First-principles data

We ran HSE06-D3//r2SCAN+rVV10 on MgCp2 adsorbed on α-cristobalite SiO2(101) with 4.9 Si-CH3 per nm² (molecular adsorption, coverage 0.61 nm⁻²) (remark: not checked against measurements) and found that its adsorption energy, defined as E(adsorbate/surface) − E(surface) − E(free adsorbate) is -0.53 eV.